| Compound | Space group | System | lab value | Method | Remark | E_surf [J/m²] |
|---|---|---|---|---|---|---|
| Li2 O3 Si1(1 1 0) surface | No. 36 | film 14.0 angstroms in thickness | - | SevenNet-0 (machine-learned potential) | - | 0.9 |
| Pt2 Si3 Y3(0 1 0) surface | No. 63 | film 10.3 angstroms in thickness | - | MACE-MPA-0 (machine-learned potential) | - | 1.1 |
| Al4 Au1 Pd1(1 0 1) surface | No. 123 | film 13.7 angstroms in thickness | - | HSE | doubtful: it includes the strain energy of another functional's geometry | 1.2 |
| C3 Mo2 Ta2(0 0 1) surface | No. 12 | film 5.2 angstroms in thickness | - | r²SCAN | - | 2.3 |
| Au1 P1 Sr1(0 0 1) surface | No. 198 | film 13.1 angstroms in thickness | - | GGA-PBEsol | - | 0.8 |
| Hf6 Pt1 Se2(10-10) surface | No. 189 | film 19.2 angstroms in thickness | - | SCAN+rVV10 | doubtful: it includes the strain energy of another functional's geometry | 1.5 |
| LiO | Pnma | (001) surface, 6.2 Å film | - | HSE | - | 0.9 |
| FeZn2 | Cmcm | (010) surface, 13.9 Å film | - | MACE-MPA-0 (machine-learned potential) | - | 1.0 |
| Ga1 Ir1 Y1(0 0 1) surface | No. 62 | film 3.8 angstroms in thickness | - | SCAN+rVV10 | doubtful: it includes the strain energy of another functional's geometry | 1.5 |
| Co2 Cu3 Zr3(10-10) surface | No. 189 | film 17.0 angstroms in thickness | - | MACE-MPA-0 (machine-learned potential) | - | 2.1 |
| Ag1 Pd2 Sr2(1 0 0) surface | No. 127 | film 11.1 angstroms in thickness | - | r²SCAN | - | 0.8 |
| Ag1 Se1 Y2(1 1 0) surface | No. 63 | film 7.8 angstroms in thickness | - | HSE | doubtful: it includes the strain energy of another functional's geometry | 1.1 |
| Cd2 S2 Te1 Zn1(0 1 0) surface | No. 44 | film 8.4 angstroms in thickness | - | HSE12+SOC | doubtful: it includes the strain energy of another functional's geometry | 0.3 |
| PtPd5GeSi2 | Amm2 | (010) surface, 11.2 Å film | - | r²SCAN+SOC | doubtful: it includes the strain energy of another functional's geometry | 1.5 |
| As1 S1 U1(1 0 0) surface | No. 129 | film 3.8 angstroms in thickness | - | SevenNet-l3i5 (machine-learned potential) | - | 0.8 |
| Cu4 Ga1 Pt1(11-20) surface | No. 164 | film 8.3 angstroms in thickness | - | optB88-vdW | doubtful: it includes the strain energy of another functional's geometry | 1.5 |
| Ag3 In8 Zn1(1 1 1) surface | No. 221 | film 3.8 angstroms in thickness | - | LDA | doubtful: it includes the strain energy of another functional's geometry | 0.6 |
| Hf6ZrTi2 | P6/mmm | (11-20) surface, 9.7 Å film | - | MACE-MPA-0 (machine-learned potential) | - | 1.7 |
| Ga1 In1 S2 Se1(0 1 0) surface | No. 8 | film 7.6 angstroms in thickness | - | r²SCAN | - | 0.3 |
| B1 Pd2(0 0 1) surface | No. 58 | film 7.8 angstroms in thickness | - | LDA | doubtful: it includes the strain energy of another functional's geometry | 2.3 |
| Ge1 Mg1 N2(1 1 0) surface | No. 122 | film 5.0 angstroms in thickness | - | r²SCAN | - | 2.0 |
| anatase-type ZrO2(1 1 0) surface | - | film 5.7 angstroms in thickness | ZrO2 (monoclinic, P21/c): mean surface energy 1.9 J/m² (surface enthalpy, derived from calorimetric data) | rigid-ion Morse (force field) | - | 2.6 |
| Mg1 Pd1 Sr1(1 0 0) surface | No. 62 | film 7.5 angstroms in thickness | - | mBEEF | doubtful: it includes the strain energy of another functional's geometry | 0.8 |
| Bi1 C2 In1 Nb4(11-20) surface | No. 187 | film 8.1 angstroms in thickness | - | BEEF-vdW | doubtful: it includes the strain energy of another functional's geometry | 1.8 |
| Hf1 Pt1 Ru1 Si2(1 0 0) surface | No. 119 | film 7.9 angstroms in thickness | - | HSE | doubtful: it includes the strain energy of another functional's geometry | 2.3 |
| S4 V3(0 1 0) surface | No. 12 | film 6.4 angstroms in thickness | - | HSE | not the ground state; doubtful: it includes the strain energy of another functional's geometry | 0.5 |
| Mg1 Pb1 S1 Se1(11-20) surface | No. 187 | film 4.0 angstroms in thickness | - | PET-OMat-S (machine-learned potential) | - | 0.1 |
| O4 Sr1 Te1(0 1 0) surface | No. 13 | film 18.1 angstroms in thickness | - | GGA-PBEsol | - | 0.4 |
| Ir1 Mo1(1 1 0) surface | No. 123 | film 3.9 angstroms in thickness | - | r²SCAN+SOC | - | 3.2 |
| NiTe | I4/m | (100) surface, 13.6 Å film | - | mBEEF | doubtful: it includes the strain energy of another functional's geometry | 0.5 |
| Co3 Ir1 Ni1(11-20) surface | No. 160 | film 6.4 angstroms in thickness | - | LDA | doubtful: it includes the strain energy of another functional's geometry | 3.3 |
| Pd2 Si1(1 1 0) surface | No. 225 | film 12.0 angstroms in thickness | - | r²SCAN+SOC | - | 1.2 |